- RbCl(100)/ferroelectric orthorhombic ZrO2(100) interface: r²SCAN+rVV10 with HSE06 band edges VBO (RbCl relative to ZrO2) 0.0754 eV, CBO (RbCl relative to ZrO2) 0.867 eV
- Ba2SnO4(001)/CaPdF6(11-20) interface: r²SCAN+rVV10 with HSE06 band edges VBO (Ba2SnO4 relative to CaPdF6) 2.73 eV, CBO (Ba2SnO4 relative to CaPdF6) 2.71 eV
- MoSe2(0001)/CeO2(111) interface: r²SCAN+rVV10 with HSE06 band edges VBO (MoSe2 relative to CeO2) 1.79 eV, CBO (MoSe2 relative to CeO2) -0.284 eV
- Si(110)/SrSb2O6(11-20) interface, fit 2: r²SCAN+rVV10 with HSE06 band edges VBO (Si relative to SrSb2O6) 3.89 eV, CBO (Si relative to SrSb2O6) 0.149 eV